formula & symmetry & case & method & remark & result \\
\hline
ordered Sc$_{0.8}$Al$_{0.2}$N & Immm & biaxial ε$_{∥}$ = +4.5%, (001) plane & mBJ & - & calculated smallest direct gap 1.745 eV \\
FeCoPt & I4mm & keeping the FeCoNi lattice & PBE & doubtful & density of states within about 0.2 eV of the Fermi level 1.052 states/eV per atom; spin polarisation near the Fermi level -36.51 % \\